compound	symmetry	system	theory	remark	log₁₀ D_tr of Li (or upper bound) at 600 K for a vacancy fraction of 2% on its sublattice (universal-potential MD) [cm²/s]	log10 partial ionic conductivity of lithium at 600 K with 2% of Li sites unoccupied (MD with a universal ML force field, value or upper bound) [S/cm]
tetragonal Li3SO4F	P4/nmm	element: Li, temperature: 600, vacancies: 2	PET-MAD, by classical dynamics	an upper limit	-6.88	-1.73